We ran GGA-PBE on cubic Li4Mg3Bi [No. 229] and found that its transverse speed of sound in a polycrystal is 2.452 km/s and its elastic Debye temperature is 295.3 K. We ran AM05+U on a substitutional gold impurity at the nickel site (AuNi) in monoclinic Na2NiO2 [No. 12] (1 in 7) and found that its net spin moment of the cell is 0.999 μB and its largest spin moment on one atom is 0.396 μB. When orthorhombic Na2S3 [No. 36] is calculated with PET-OMat-S+D3(BJ) (machine-learned potential), the volume is 20.2 Å³ per atom. Measurements on AlAs (zincblende, F-43m) find an electron affinity of 3.51 eV (298 K). We ran MS2 on the (110) face of zinc-blende AlAs [No. 216] (14.1 Å film) and found that its electron affinity is 4.51 eV.